Computed values

- Sc2SeS in P-6m2: r²SCAN magnetic moment per atom 0.00 μB per atom
- Ca2OCl2 in P21/c, monoclinic: r²SCAN magnetic moment per atom 0.00 μB per atom
- SrOs3RhB4 in P-1, triclinic: r²SCAN magnetic moment per atom 0.00 μB per atom
- Ba3Sr2Ge2N6 in C2/m: HSE06 magnetic moment per atom 0.00 μB per atom
- ZnAl2GeSb4 in I-42m: r2SCAN+rVV10 magnetic moment per atom 0.00 μB per atom
- Na2YScS4 in R-3m, rhombohedral: r²SCAN magnetic moment per atom 0.00 μB per atom
- SbOF2 in P-1, triclinic: HSE06+D3 magnetic moment per atom 0.00 μB per atom
- ZrPo2Te3 in Cmcm, orthorhombic: optB88-vdW magnetic moment per atom 0.00 μB per atom
- BaY3Te4 in P63mc, hexagonal: r2SCAN+rVV10 magnetic moment per atom 0.00 μB per atom
- gadolinium titanium tantalate (GdTiTaO6) in Pna21, orthorhombic: r2SCAN+U (remark: the magnetic order is undecided) magnetic moment per atom 0.00 μB per atom
- double perovskite LiLa2NbO6: r²SCAN magnetic moment per atom 0.00 μB per atom
- ZrTiRu2Rh2Al2 in P4mm, tetragonal: HSE06 magnetic moment per atom 0.00 μB per atom